Within r2SCAN meta-GGA, an In atom (bonded to 5 O; to 6 O without the defect; 3.10 Å from the defect) at interstitial H (charge -1; as a hydroxyl; nearest metals In at 2.5 Å, In at 2.7 Å, In at 2.8 Å, In at 2.9 Å and In at 2.9 Å) in In2O3 in the amorphous phase (remark: not checked against measurements; a learned potential made the glass; it may ionize in a larger cell; metals trap two of the electrons, and in HSE06 such forms are almost never as stable as charge +1; includes a lasting rearrangement of the glass; without the cell's charged background, about 0.2 eV higher per unit of positive charge; with the core hole its sign may differ) is found to have an initial-state indium 1s core-electron binding energy minus its mean value in the film without defects of 0.16 eV and an initial-state indium 1s core-electron binding energy minus that of the same atom without the defect of -0.08 eV.
N at the Σ5 (001) twist GB in fcc Rh (one impurity atom per 0.72 nm²) was studied in GGA-PBEsol (remark: the same calculation in r2SCAN missed its lab check), where its minimum segregation energy over all sites, relative to an interstitial site in bulk Rh (negative if bound) equals -0.96 eV.
gaseous Y(NHMe)3⁻ (doublet, anion of: tris(methylamido)yttrium) was studied in ωB97X-D3(BJ), where its zero-point energy E_ZP equals 4.264 eV.
Within r2SCAN ΔSCF on r2SCAN+rVV10 geometries, a C atom (bonded to H, 2 C and Ir; one of 5 alike) of intact adsorbed (1,5-cyclooctadiene)(ethylcyclopentadienyl)iridium on bare Ir(111) (coverage 0.63 per nm²) (remark: its lab check passed, but had no case like this; partly dissociated, with a bond stretched by over 18%) is found to have a C 1s binding energy (referenced to the Fermi level, calibrated to one measured line) of 283.49 eV.
Within r2SCAN meta-GGA, Ti replacing Re at the I_2 fault, (0001) plane, in Re (P6_3/mmc, hexagonal) is found to have a titanium Bader net charge at the nearest site to the fault plane of 1.42 e, a nearest-neighbour distance of Ti at the site closest to the fault plane of 2.763 Å, a Bader charge on Ti in the bulk-like region far from the fault of 1.42 e, a d_NN(Ti) far from the fault of 2.776 Å and a relaxation volume Ω_rel in the bulk-like region distant from the fault of 1.8 Å³.
the aqueous reaction with reactants HF and SiF3(CH2CH2SiH3) and products SiH3(CH2CH3) and SiF4 (pure water as a continuum only, non-dissociated solutes at 1 mol/L) was studied in r2SCAN-D4/SMD//B3LYP-D4 (remark: checked against only a few measurements; the continuum hydrates HF too weakly), where its reaction free energy at 25 °C equals -112.9 kJ mol⁻¹.
Within DD-PBE0 on HSE06 geometries, a defect pair of a missing indium atom and silicon incorporated on the indium sublattice (v_In–Si_In) in zinc-blende InP (F-43m, cubic) (charge -1, spin 1/2, about C1 symmetry, nucleus: P with 3 In at 2.51 to 2.53 Å, 3.95 Å from the atom with the most spin) is found to have a local spin population from Voronoi analysis of 0.036 electrons.
a single Pt adatom on monolayer MoTe2 (unreacted with the surface) was studied in HSE06+D3(BJ)//r2SCAN+rVV10 (remark: the same calculation in r2SCAN+rVV10 missed its lab check), where its adatom adsorption energy vs. free atom, sign chosen so that positive means bound equals 3.62 eV.
one substitutional Sc at a first-layer Si site on Si/Ti-terminated TiSi2(131) (C54 structure) (axis convention a < b < c) was studied in RPBE on rescaled rev-vdW-DF2 geometries (remark: the same calculation in rev-vdW-DF2 missed its lab check on pure metals), where its ΔE_sub (Sc from Sc(s), Si to Si(s)) equals 0.67 eV and its energy of segregation from the corresponding site 4.6 Å deep to this site (negative if favorable) equals -0.43 eV.
the aqueous reaction H2O + Al(OH)2(AsH2)(H2O) → AsH3 + Al(OH)3(H2O) (undissociated molecules at 1 mol/L in pure water, no explicit solvent) was studied in DLPNO-CCSD(T)/CBS//B3LYP-D4 plus ωB97M-V/SMD solvation (remark: checked against only a few measurements), where its reaction free energy at 25 °C equals -84.4 kJ mol⁻¹.
Within r2SCAN meta-GGA, an H atom (neighbours Zn at 1.57 Å (which has 3 O), Zn at 1.99 Å (4 O); nearest O at 2.58 and 2.60 Å) at interstitial H (charge -1; as H on metal; nearest metals Zn at 1.6 Å, Zn at 2.0 Å, Zn at 3.2 Å, Ga at 3.2 Å and Zn at 3.5 Å) in Ga-Zn-O in the amorphous phase (Ga:Zn at. ratio 1:1) (remark: such values missed their lab check, which had only other elements; a learned potential made the glass; usually not the lowest form at this charge) is found to have a ²H quadrupole coupling constant C_Q of 0.057 MHz and an electric field gradient asymmetry parameter of 0.34.
adsorbed H2 on Ru(0001) with preadsorbed NH at 9.8 per nm² (lateral cell area: 1.02 nm²) was studied in optB88-vdW//rev-vdW-DF2 (remark: a rough estimate, and no saddle), where its molecular penetration barrier of the covering layer, gas-phase reference equals 0.34 eV.
A defect pair of hafnium incorporated on the silicon sublattice and boron incorporated on the silicon sublattice (Hf_Si–B_Si) in β-Si3N4 (P6_3/m, hexagonal) (minimum-energy configuration at every charge state) was studied in DD-r2SCAN (remark: not checked against measurements), where its relaxation volume of the defect with charge 0 equals 4.4 Å³.
A surface Hf atom (bonded to 4 F and 4 O; 2.2 Å below the adsorbate-free surface's top heavy atom; one of 2 alike) beside intact adsorbed benzotriazole on fluorinated monoclinic HfO2(-111), with 18.3 F per nm² (coverage 0.76 per nm²) was studied in r2SCAN ΔSCF on r2SCAN+rVV10 geometries (remark: its lab check passed, but had no case like this; the surface is metastable, as it has a lower form; a bond of the surface opens; less sure for a transition metal in a compound), where its Hf 4f7/2 binding energy shift relative to the substrate peak equals 0.89 eV, its initial-state component of the Hf 4f7/2 binding energy shift with respect to the substrate line equals 0.56 eV and its final-state (screening) contribution to the Hf 4f7/2 binding energy shift from the substrate line equals 0.33 eV.
Within r2SCAN meta-GGA, an O interstitial defect near the Al2O3–GaN(0001) interface (2.2 Å into the GaN from interface 1, the Ga face, (0001), of GaN against Al2O3, bonded to 4 Ga at charge +2, bonded to 3 Ga at charge -2, Fermi level at the VBM of GaN, against O2 molecules) (remark: one site in one model; includes a wider rearrangement of the stack; the defect moves or rebonds away from this site; its depth differs with its charge; not checked against measurements) is found to have a defect formation energy in charge state +1 of -0.16 eV.
Ru randomly substituted for W in W (Im-3m, cubic) (6.0 defects per 100 lattice sites) was studied in GGA-PBEsol, where its closest Ru···Ru contact equals 2.85 Å, its shortest Ru–W distance equals 2.62 Å and its closest W···W contact equals 2.65 Å.